Simulation summary

1. an isolated pair of neutral Mo and Bi atoms, lowest electronic state found, head-on collision, by centre-of-mass energy: scalar-relativistic ωB97M-V (remark: not checked against measurements; lacks spin-orbit coupling, which matters here) classical turning point at 1 eV 2.126 angstrom, classical turning point at 3 eV 2.018 angstrom, classical turning point at 10 eV 1.824 angstrom, classical turning point at 30 eV 1.582 angstrom, classical turning point at 100 eV 1.274 angstrom
2. isolated neutral Ru–La diatomic system, lowest-energy electronic solution found, head-on encounter, energy as E_CM: scalar-relativistic Hartree-Fock (remark: not checked against measurements) classical turning point at 3000 eV 0.520 angstrom